Calculated properties

Task: estimate the HSE06 on r2SCAN+rVV10 geometries result for an antiparallel bilayer of H-WTe2 on H-MoTe2 in AbA BaB stacking (stacking listed bottom to top, anions in uppercase, layers strained to a common in-plane lattice constant) (remark: not checked against measurements).
Answer: VBM at K relative to the vacuum level above -4.992 eV, contribution of layer 1 from the bottom to the valence band maximum 9 %, contribution of layer 2 from the bottom to the valence band maximum 91 %, EC(K) − E_vac,top -3.669 eV, share of the CBM partial charge density in layer 1 from the bottom 100 % and share of the CBM partial charge density in layer 2 from the bottom 0.00 %

Task: estimate the HSE06-D3(BJ)//r2SCAN+rVV10 result for the reaction MoF6 → MoF5* + F* at a full inhibitor layer of acetic acid (bound by AcOH + NH2* → C2H3O2* + NH3; 4.3 per nm²) on a-Si₃N₄ with an areal density of 4.3 per nm² for NH₂ and 4.3 per nm² for NH (1.16 nm² supercell) (remark: not checked against measurements; from a constrained structure, not a true saddle; its edge-sharing tetrahedra may be unusually reactive; its electronic state is in doubt; one patch of a glass that a learned potential made; the slab has a lower form).
Answer: energy barrier with respect to the adsorbed state 0.31 eV

Task: estimate the r2SCAN+rVV10 result for H₂O₂ adsorbed on bare TiSi₂(001), Strukturbericht type C54 (coverage 0.64 per nm², reacted: split into OH (on Ti) and OH (on Si and Ti), 1 O-O bond opened) (remark: not checked against measurements; the thin slab distorts; the surface is metastable, as it has a lower form; other products may be lower).
Answer: reactive adsorption energy E_ads vs. gas-phase adsorbate (more negative = stronger binding) -6.66 eV

Task: estimate the r²SCAN result for face-centered cubic Rh(111) with a commensurate 1×1 adlayer of atomic oxygen (one atom per cell) ((1×1) surface cell) (remark: the layer's order was imposed).
Answer: average interfacial Rh-O bond length (added atoms to substrate) 1.93 Å